Compound, Symmetry, Theory, Remark, Result
BaLuO6I, P312, MACE-MPA-0 (machine-learned potential), without LO-TO splitting, highest optical phonon frequency at Γ 664 cm⁻¹
tetragonal ordered Sn₀.₅Si₀.₅O₂, No. 82, hybrid DFT (HSE06), -, lattice parameter a 5.315 Å; c-axis length 7.834 Å; density 3.163 g/cm³; average nearest-neighbor distance ⟨dNN⟩ 1.672 Å